Calculated properties

At the transition-state theory on r2SCAN+rVV10 (no better than guessing on published processes) level, the initial uptake of tricarbonyl(2,3-dimethylbutadiene)ruthenium after the inhibitor aniline (100 Pa; a layer with a one-molecule gap in each cell wherever it stays) on pristine Ru(0001) compared with an amorphous Si3N4 surface carrying 4.3 NH2 and 4.3 NH groups per nm² (precursor partial pressure 10 Pa) (remark: this method missed its lab check on sticking probabilities; first steps on ideal surfaces, not a film's selectivity; one patch of a glass that a learned potential made; the slab has a lower form; this approach missed its lab check on selectivity; uptake on Ru(0001) may be too high) shows a log10(R_Ru(0001)/R_Si3N4) for uptake at 150 °C of 17.0, a log10(R_Ru(0001)/R_Si3N4) for uptake at 250 °C of 14.6 and a log10(R_Ru(0001)/R_Si3N4) for uptake at 350 °C of 12.9.